{"formula": "clean monoclinic ZrO2(-111) slab", "case": "surface Zr atom (bonded to 5 O, and to Cl of the adsorbate; 0.8 Å below the adsorbate-free surface's top heavy atom) beside the adsorbed product of the step TiCl3* → TiCl2* + Cl* (earlier: TiCl4 dissociates at its bond to Cl), adsorbed at an areal density of 0.75/nm²", "xc": "HSE06 ΔSCF on r²SCAN+rVV10 geometries", "remark": "its lab check passed, but had no case like this; its calibration, in a metal, may not carry over; the product may have lower forms; less sure for a transition metal in a compound", "Zr 3d5/2 BE (vs. E_vac of the adsorbate-free surface, one-point calibration to experiment) [eV]": 186.81}